Task: estimate the HSE result for $\mathrm{Mo_{Ta}}$ (site 2 of 3) in C2 Ga2 Mn1 Ta3 (space group P3m1, trigonal) (site fraction 1/12) (remark: doubtful).
Answer: net spin magnetic moment per cell 13.66 μ_B